First-principles data

[DFT (PBEsol)] ordered Ta0.5Nb0.5W2 (space group P-3m1, #164), point defect Pb_Ta, 1/6 substitution: density of states within about 0.4 eV of the Fermi level = 0.506 states/eV per atom
[DFT (r2SCAN)] AlLuMgO4(11-20) surface (space group R3m, #160), thickness t = 8.4 Å: electron affinity = 1.69 eV
[r2SCAN+rVV10] NiSn5Y3 (space group P-62m, #189): density of states within about 0.2 eV of the Fermi level = 0.550 states/eV per atom
[MACE-MPA-0 (machine-learned potential)] Cd2GaLiS4 (space group I-42m, #121): elastic constant C44 = 28.68 GPa, Poisson's ratio (Hill average) = 0.315, longitudinal speed of sound in a polycrystal = 4.261 km/s, transverse speed of sound in a polycrystal = 2.213 km/s, elastic Debye temperature = 257.7 K
[DFT-LDA] HfMoZr, thin (100)-oriented layer, around 8 Å in thickness: work function = 3.06 eV
[DFT (r2SCAN)] LiS2Y(1 1 0) surface (space group I41/amd, #141), thickness t = 9.5 Å: ionization energy = 4.98 eV
[r2SCAN+D3(BJ)] SnTe2 (space group R-3m, #166), ultrathin sheet, number of layers: 1 (remark: doubtful: this method may have relaxed the cell to another structure than the given one): cleavage energy = 0.32 J/m2
[HISS] HfZr5In4 (space group P4/mmm), (110) surface, 6.6 Å film (remark: doubtful: it includes the strain energy of another functional's geometry): surface energy = 1.60 J/m2
[RPA@r2SCAN] SbAsP6 (space group R3): formation energy = 0.10 eV/atom
[vdW-DF3-opt1] baddeleyite-type NOTa, point defect Sc_Ta, 1/8 substitution: calculated widest gap near the Fermi level = 1.861 eV, calculated gap between filled and empty levels = 0.000 eV; vs lab value: undoped NOTa (P21/c): band gap = 2.5 eV (approximate value)
[DFT-LDA] CsCuF3 (space group P4/mbm, #127): calculated band gap = 0.00 eV
[DFT (r2SCAN)] HfN4Nb2V (space group P3m1, #156), point defect Vac_Nb^{0} (site 1 of 2), 32-atom supercell, elemental reference states: formation energy = 3.16 eV
[OFR2] wolframite-type O4ScTa, point defect Hf_Ta, dopant: Hf, 25%: calculated widest gap near the Fermi level = 4.060 eV, calculated gap between filled and empty levels = 0.000 eV
[PET-OMat-S (machine-learned potential)] C5HfTa4 (space group I4/m, #87): volume = 11.4 Å³/atom
[TASK] Br6Cs2IrLi(11-20) surface (space group P-3m1, #164), thickness t = 11.2 Å: electron affinity = 3.28 eV
[r2SCAN+SOC] β-MoGe2 (space group I4/mmm): density of states within about 0.2 eV of the Fermi level = 0.156 states/eV per atom, mean Fermi velocity = 4.182 10⁵ m/s
[DFT (PBEsol)] SiGe (space group P4122), (001) surface, 6.9 Å film, hydrogen-capped: electron affinity = 3.57 eV
[DFT-LDA] A15-type GeV3, point defect Re_Ge, 1/8 substitution (remark: doubtful: it includes the strain energy of another functional's geometry): substitution energy = 0.45 eV
[DFT-LDA] AgMg2Ni(1 1 0) surface (space group P4/mmm, #123), thickness t = 15.2 Å: work function = 4.15 eV
[DFT-LDA] Se4Ti5 (space group I4/m, #87): density of states within about 0.4 eV of the Fermi level = 0.797 states/eV per atom
[DFT (r2SCAN)] Al2B2GaP5 (space group Imm2, #44): hole mass (harmonic mean over directions) = 0.286 m_e
[DD-PBE0] TeZn (space group P6422, #181), point defect Nb_Zn, 1/12 substitution: calculated widest gap near the Fermi level = 0.661 eV, calculated gap between filled and empty levels = 0.661 eV, net spin moment of the cell = 3 μB, largest spin moment on one atom = 2.035 μB; vs lab value: undoped TeZn (F-43m): band gap = 2.3 eV (bulk)
[PET-OMat-S+D3(BJ) (machine-learned potential)] S4SnTe (space group P2/m, #10), ultrathin sheet, number of layers: 1: cleavage energy = 0.32 J/m2
[PET-OMat-S (machine-learned potential)] ScZrPSe (space group R3m): elastic constant C44 = 66.30 GPa, Poisson's ratio (Hill average) = 0.267, longitudinal speed of sound in a polycrystal = 5.764 km/s, transverse speed of sound in a polycrystal = 3.248 km/s, elastic Debye temperature = 397.6 K
[DFT (PBEsol)] FePt6 (space group Immm, #71): volume = 14.6 Å³/atom
[HSE06+D3] ClOSc (space group Pmmn, #59), ultrathin sheet, number of layers: 3: mean electron effective mass = 1.20 m_e
[DFT (PBEsol)] AsHSr (space group R3m, #160), point defect V_H^{0}, 48-site supercell: calculated widest gap near the Fermi level = 0.433 eV, calculated gap between filled and empty levels = 0.000 eV
[HSEsol] Fe5Si4W (space group P4/mmm, #123): density of states within about 0.2 eV of the Fermi level = 0.195 states/eV per atom
[DFT-LDA] InMoO4F (space group C2/m), P substituting for O (site 3 of 3), 1 in 16: net spin moment of the cell = 1 μB, largest spin moment on one atom = 0.662 μB
[DFT-LDA] Br3K (space group R-3m, #166), point defect Cl_Br (2-fold site), 1/24 substitution: calculated widest gap near the Fermi level = 1.712 eV, calculated gap between filled and empty levels = 1.712 eV
[DFT (r2SCAN)] double perovskite CeIrO6Sr2(0 1 0) surface, thickness t = 8.8 Å: density of states within about 0.2 eV of the Fermi level = 0.203 states/eV per atom, spin polarisation near the Fermi level = -89.75 %, largest spin moment on one atom = 0.479 μB
[MS0] Ni2P3V4(0 1 0) surface (space group Amm2, #38), thickness t = 5.2 Å (remark: doubtful): density of states within about 0.2 eV of the Fermi level = 0.554 states/eV per atom, spin polarisation near the Fermi level = -15.77 %, largest spin moment on one atom = 1.711 μB